DFT results

MgZnC3 (No. 10), 1 + 1 superlattice by r2SCAN meta-GGA -> average distance d_avg from Mg to the 6 nearest atoms 2.343 Å, average distance d_avg from Zn to the 6 nearest atoms 2.312 Å